* 2H-MoTe$_{2}$: rev-vdW-DF2 electron band mass 0.49 m₀
* In2GaAl3P3As3 [Cm]: PET-OMAD-S+D3(BJ) (machine-learned potential) E$_{f}$ -0.30 eV atom⁻¹
* Sc2InN3 [C2/m], (100) surface, 4.8 Å film: DFT-PBEsol mean nearest-neighbour distance 2.183 Å, distance between the top and bottom atomic planes of the slab 3.285 Å, smallest interatomic separation 2.088 Å
* Se [P3$_{1}$21, #152], neutral H$_{i}$, 27-atom cell, from the pure elements: PET-OMat-S (machine-learned potential) (remark: doubtful: it relaxed to a cell whose proportions differ from the given one's by over 8%) E$_{f}$ 0.84 eV
* InAl$_{3}$C$_{3}$ [P$\bar{6}$m2, #187], Tl$_{In}$, 1 in 4: PET-OMAD-S (machine-learned potential) energy of substitution 0.38 eV
* ordered In$_{0.875}$Ga$_{0.125}$N [P3m1, #156], neutral V$_{In}$ (site 5 of 7), 48-atom cell: DFT-PBEsol total spin moment m$_{s}$ of the cell 3.016 μB, largest local spin magnetic moment μ$_{spin}$ 0.488 μB
* vacancy-ordered double perovskite Rb$_{2}$TiCl$_{6}$ [Fm$\bar{3}$m, #225], W$_{Ti}$, 1 in 4: DFT-HSE06 calculated max. energy gap near E$_{F}$ 1.930 eV, calculated occupied-unoccupied gap 1.439 eV, total spin moment m$_{s}$ of the cell 2 μB, largest local spin magnetic moment μ$_{spin}$ 1.198 μB
* In$_{2}$Ga$_{3}$PAs$_{4}$ [Cm, #8], neutral As$_{In}$ (next to 1 As and 3 P), 30-atom cell: rSCAN (remark: doubtful) total spin moment m$_{s}$ of the cell 0.000 μB
* WMo$_{2}$S$_{6}$ [Cm, #8], 2D sheet, 2 layers: DFT (LDA) (remark: doubtful) electron band mass 0.44 m₀
* SnSTe [P3m1, #156], 2D sheet, 3 layers: r²SCAN+D3(BJ) D(E) averaged from about 0.2 eV below to about 0.2 eV above E$_{F}$ 0.241 states/eV per atom
* Cu$_{2}$Cd$_{5}$ [P6$_{3}$/mmc, #194]: DFT-r2SCAN D(E) averaged from about 0.4 eV below to about 0.4 eV above E$_{F}$ 0.240 states/eV per atom
* (001)-oriented HfOS surface [P2$_{1}$3, #198], 8.4 Å film: PBE0@PBE ionization potential (IP) 6.14 eV